DFT results

FeW7B4 [Imma] (middle pair) was studied in PBEsol+DMFT, where its largest lasting moment of a d shell in the paramagnet equals 0.914 μB and its largest instantaneous moment of a d shell equals 1.992 μB.
A Co atom occupying a Fe lattice site (Co_Fe) (8-fold site) in Ti3VFe4 [P4/mmm, tetragonal] (1 of 16 replaced) was studied in PBEsol+DMFT, where its largest lasting moment of a d shell in the paramagnet equals 0.562 μB and its largest instantaneous moment of a d shell equals 1.904 μB.